Calculated properties

Ag<sub>3</sub>TeS<sub>3</sub> (No. 11) / DFT (r2SCAN) / nearest neighbours (Ag–S) 2.44 Å / nearest neighbours (Te–S) 2.48 Å